Simulation summary

[rSCAN] orthorhombic VMoSi2Ge2 in Aem2, No. 39 (remark: doubtful: it includes the strain energy of another functional's geometry): energy of mixing from VMoGe4 and VMoSi4 in the Cmme structure = 31.61 meV/atom